DFT results

1. CaGeIn4Se8 (#160): DFT-PBEsol lowest ω_opt(Γ) (< 0 if imaginary) 32.23 cm⁻¹
2. ordered InSbSe0.5S0.5Te2 (#10): DFT (LDA) lowest ω_opt(Γ) (< 0 if imaginary) 24.74 cm⁻¹
3. Ti3CoRh2 (P4/mmm): DFT-PBEsol lowest ω_opt(Γ) (< 0 if imaginary) 71.40 cm⁻¹
4. ceria (CeO2), (111)-plane biaxial strain: +1.5%, cell clamped out of plane: DFT-r2SCAN lowest ω_opt(Γ) (< 0 if imaginary) 244.6 cm⁻¹